First-principles data

According to rev-vdW-DF2, CF(ads) on O-precovered Ru(0001) with an O areal density of 3.9 × 10^14 cm⁻² (1.02 nm² cell) has a shortest bond from adsorbate C to surface Ru of 2.01 Å and a C-F bond length within the adsorbate of 1.34 Å.